When hcp elemental iron (11-20) [P63/mmc] (4.9 Å thick) is calculated with DFT-PBE (remark: doubtful), the density of electronic states g(E) within roughly 0.2 eV on either side of the Fermi level is 2.183 states/eV per atom. When the (11-20) surface of Ti [P6/mmm] (9.1 Å film) is calculated with DFT-PBE, the density of electronic states g(E) within roughly 0.2 eV on either side of the Fermi level is 1.597 states/eV per atom. When the (10-10) surface of W2Ni3Si [P63/mmc] (4.1 Å film) is calculated with DFT-r2SCAN, the density of electronic states g(E) within roughly 0.2 eV on either side of the Fermi level is 1.221 states/eV per atom. We ran rSCAN on 4H-elemental silver [P63/mmc] and found that its density of electronic states g(E) within roughly 0.2 eV on either side of the Fermi level is 0.260 states/eV per atom and its avg. Fermi velocity vF is 14.25 10⁵ m/s. When Ti3CrN4 (010) [C2/m] (4.4 Å thick) is calculated with optB88-vdW, the density of electronic states g(E) within roughly 0.2 eV on either side of the Fermi level is 0.568 states/eV per atom, the spin polarisation in the vicinity of the Fermi level is 9.64 % and the maximum local spin moment is 1.624 Bohr magnetons. We ran DFT-PBE on ScCo2Si2 (100) [I4/mmm] (5.6 Å thick) and found that its density of electronic states g(E) within roughly 0.2 eV on either side of the Fermi level is 0.754 states/eV per atom. When the (100) surface of TiWGe2Si2 [C2] (4.2 Å film) is calculated with DFT-r2SCAN, the density of electronic states g(E) within roughly 0.2 eV on either side of the Fermi level is 0.548 states/eV per atom. When NbSiC2 (11-20) [R3m] (9.6 Å thick) is calculated with r2SCAN+rVV10, the density of electronic states g(E) within roughly 0.2 eV on either side of the Fermi level is 0.267 states/eV per atom. When PtNiSi (110) [F-43m] (5.8 Å thick) is calculated with DFT (LDA) (remark: doubtful), the density of electronic states g(E) within roughly 0.2 eV on either side of the Fermi level is 0.264 states/eV per atom. We ran DFT-PBEsol on WPtNi (010) [Imm2] (7.5 Å thick) and found that its density of electronic states g(E) within roughly 0.2 eV on either side of the Fermi level is 1.063 states/eV per atom. When D03 trimanganese silicide is calculated with DFT-PBEsol (remark: doubtful), the density of electronic states g(E) within roughly 0.2 eV on either side of the Fermi level is 0.934 states/eV per atom, the avg. Fermi velocity vF is 1.820 10⁵ m/s, the spin polarisation in the vicinity of the Fermi level is 74.25 % and the maximum local spin moment is 2.192 Bohr magnetons. As measured, it has an ordered moment of 2 μB (Heusler type, for Mn, Mn I site, approximate). When half-Heusler MgPtSb (110) [F-43m] (4.5 Å thick) is calculated with DFT-PBE, the density of electronic states g(E) within roughly 0.2 eV on either side of the Fermi level is 0.619 states/eV per atom.